wurtzite aluminum nitride was studied in PBEsol0, where its calculated band gap equals 6.19 eV. Experiment gives it a band gap of 6.3 eV (direct).
Within revPBE, HfZrTi2N4 (space group Cmmm) is found to have a calculated band gap of 0.00 eV.
thortveitite-type magnesium pyroarsenate (space group C2/m, No. 12) (uniaxial strain ε = -1.6% along [100]) was studied in HSE06@PBE, where its calculated band gap equals 5.17 eV.
Al3 Co1 Cu1 (space group I4mm, No. 107) (+2% (001) biaxial strain) was studied in revPBE, where its calculated band gap equals 0.00 eV.